First-principles data

We ran r2SCAN meta-GGA on the neutral Li interstitial (Liᵢ) in K₄CdCl₆ (space group R3̄c) (44-atom host supercell) and found that its largest displacement magnitude among host-lattice atoms is 0.756 Å.